DFT results

At the HSE06 hybrid DFT level, Nb5Pt (C2/m) shows a DOS near E$_{F}$ (about ±0.2 eV) of 0.574 states/eV per atom, a shear modulus (VRH average) of 66.26 GPa, a Hill-averaged Young's modulus of 179.7 GPa, a Poisson's ratio from the Hill-averaged bulk and shear moduli of 0.356, a speed of sound (longitudinal, polycrystalline) of 5.296 km/s and an isotropic aggregate V$_{S}$ of 2.507 km/s.
According to DFT (PBEsol), Pb$_{8}$Te$_{3}$SeH$_{8}$ (C2/m) has a V/N of 19.4 Å^3/atom.